Pt3TeS5 [Cm], +1.5% uniaxial deformation along [010] / rVV10 / lowest optical phonon frequency at Γ (imaginary shown as negative) 56.38 cm^-1
Cs2Te5 [C2/m] / PBEsol / lowest optical phonon frequency at Γ (imaginary shown as negative) 42.93 cm^-1